formula	space group	theory	remark	result
Rb2NaIrF6	Fm-3m	r2SCAN	-	density 5.400 g/cm³; mean distance to the nearest neighbour 2.242 Å; lattice constant a 8.505 Å; mean distance from the Na site to its 6 nearest neighbours 2.227 Å
Au2 Cr1 In1 O4	No. 12	PBEsol	not the ground state	density 9.897 g/cm³; mean distance to the nearest neighbour 2.049 Å; lattice constant a 5.433 Å; lattice constant b 3.146 Å; lattice constant c 12.26 Å; β of the conventional cell 90.17 °
Ca2 Ge1 O6 Si1	No. 225	r2SCAN	-	density 4.726 g/cm³; mean distance to the nearest neighbour 1.950 Å; lattice constant a 7.301 Å; mean distance from the Ca site to its 12 nearest neighbours 2.582 Å
In2 P3 S3 Tl3	No. 25	r2SCAN	-	density 5.586 g/cm³; mean distance to the nearest neighbour 2.509 Å; lattice constant a 4.167 Å; lattice constant b 12.52 Å; lattice constant c 5.882 Å; mean distance from In to its 4 nearest neighbours 2.535 Å